Calculated properties

Within PET-OMat-S (machine-learned potential), Fe13Sn2Ge (P4/mmm) is found to have a transverse speed of sound in a polycrystal of 2.441 km/s and an elastic Debye temperature of 348.8 K. Within DFT-LDA, the In2AlAs3(10-10) surface (P63mc) (t_film = 10.9 Å) is found to have an electron affinity of 4.44 eV.